Simulation summary

Task: estimate the r2SCAN+rVV10 result for Cl4SbTl (P21/c, #14).
Answer: net magnetic moment μ 0.00 Bohr magnetons per atom

Task: estimate the r²SCAN result for AsSc2Se (R-3m, #166).
Answer: elongation of the Wulff shape 1.01, flatness of the equilibrium crystal habit 1, percentage of total facet area from the dominant form in the equilibrium morphology 100 %, area-weighted mean surface energy from the Wulff construction 0.635 J m⁻², formation energy E_f of 5 nm NPs -1.640 eV atom⁻¹ and sphericity of the Wulff shape 0.81

Q: What does r²SCAN give for MoCr7 (R-3m)?
A: The formation energy is 0.06 eV atom⁻¹.

Q: What does r2SCAN+U give for Fe2MnNaO12P3 (C2/c, #15)?
A: The cell volume per atom is 11.6 Å³ per atom.

Q: What does r²SCAN give for zirconium nickel germanide (ZrNi4Ge2) (P42/mnm, #136)?
A: The net magnetic moment μ is 0.00 Bohr magnetons per atom.

Q: What does r2SCAN+U give for T′-La4Ni3O8?
A: The net magnetic moment μ is 0.00 Bohr magnetons per atom.

Q: What does r2SCAN+rVV10 give for the (201) face of lanthanum iridium germanide (LaIr2Ge2) (P4/nmm, #129)?
A: The E_vac − EF is 3.68 eV.

Task: estimate the r²SCAN result for Li2O6TeTi (Pnn2, #34).
Answer: net magnetic moment μ 0.00 Bohr magnetons per atom

Q: What does r²SCAN give for scandium iridium germanide (Sc15IrGe32) (Cm, #8)?
A: The ρ is 6.05 g/cc, the energy above the convex hull of competing phases is 69 meV per atom, the atomization energy per atom is 4.51 eV atom⁻¹ and the DOS at EF is 0.35 per eV per atom.

Task: estimate the r²SCAN result for the (121) face of intermetallic Ca3Au4Ga4 (Immm, #71).
Answer: surface energy per unit area 0.79 J m⁻²

Q: What does DD-r2SCANH with spin-orbit coupling give for Ag2CdSiTe4 (I-42m, #121)?
A: The DD-r2SCANH minimum direct gap minus fundamental gap is 0.00 eV.

Q: What does r2SCAN+U give for nickel gallium tin oxide (Ni16GaSn15O48) (R3, #146)?
A: The ρ is 6.68 g/cc, the energy above the convex hull of competing phases is 64 meV per atom and the DOS at EF is 0.16 per eV per atom.

Q: What does r²SCAN give for barium titanium oxide (Ba3Ti2O7) (I4/mmm, #139)?
A: The formation energy is -3.33 eV atom⁻¹.

Q: What does r2SCAN+rVV10 give for SScSe2 (P21/m, #11)?
A: The formation energy is -1.18 eV atom⁻¹.

Q: What does r2SCAN0 give for CrHf7O16 (P1)?
A: The formation energy is -3.60 eV atom⁻¹.

Task: estimate the r2SCAN+rVV10 result for B12CoO54S11 (P1, #1).
Answer: formation energy -1.72 eV atom⁻¹

Task: estimate the r²SCAN result for AsO8Pr2V (I-4m2, #119).
Answer: ρ 5.03 g/cc and energy above the convex hull of competing phases 3 meV per atom

Task: estimate the r2SCANh result for lanthanum indium aluminum oxide (La24In7AlO48) (Cm, #8).
Answer: computed VBM–CBM gap 4.22 eV

Q: What does r²SCAN give for β-Bi2O11Ti4?
A: The ρ is 6.29 g/cc, the energy above the convex hull of competing phases is -2 meV per atom and the atomization energy per atom is 5.96 eV atom⁻¹.
In the lab, Bi2O11Ti4 (C2/c) shows a density of 6.1 g/cm³ (single crystal, pycnometric).

Q: What does r2SCAN+U give for beta-O5SV (Pnma, #62)?
A: The net magnetic moment μ is 0.00 Bohr magnetons per atom.

Task: estimate the r²SCAN result for the (111) face of CrB-type GaSc.
Answer: E_vac − EF 4.08 eV

Q: What does r2SCAN+rVV10 give for sodium magnesium tin sulfide (Na2MgSnS4) (I-4, #82)?
A: The formation energy is -1.16 eV atom⁻¹.

Task: estimate the r²SCAN result for shandite-type In2Ni3S2.
Answer: formation energy -0.49 eV atom⁻¹

Task: estimate the r2SCAN+U result for ilmenite-type MgMnO3.
Answer: formation energy -2.39 eV atom⁻¹

Q: What does HSEsol give for BaGe4Rh2S6 (Pbca, #61)?
A: The net magnetic moment μ is 0.00 Bohr magnetons per atom.

Task: estimate the PBE0 result for reidite (O4SiZr) (I41/a, #88).
Answer: formation energy -3.22 eV atom⁻¹
When O4SiZr (zircon, I41/amd) is measured, the formation enthalpy is -486 kcal/mol (298 K).

Task: estimate the PBEsol result for ScHf3N4 (Pm-3m).
Answer: bulk modulus B0 270 GPa

Q: What does r2SCAN+D4 give for hafnium selenide (HfSe3) (P21/m, #11)?
A: The bulk modulus B0 is 35 GPa.

Q: What does r²SCAN give for intermetallic YNi3Sn2 (P-62m, #189)?
A: The cell volume per atom is 17.3 Å³ per atom.

Q: What does r²SCAN give for iron silicide (Fe5Si) (P-3m1, #164) (remark: 51% if the elements aren't told apart)?
A: The percentage of total facet area from the dominant form in the equilibrium morphology is 29 %.

Q: What does r²SCAN give for CNTa4 (P-3m1, #164)?
A: The cell volume per atom is 13.6 Å³ per atom.

Task: estimate the r²SCAN result for manganese gallium silicide (Mn5Ga2Si) (I4/mmm, #139) (remark: the magnetic order is undecided).
Answer: largest local moment 3.53 μ_B, saturation magnetization 0.76 T, absolute DOS spin polarization at EF 20 % and min(E_non-FM) − EFM -59 meV per magnetic atom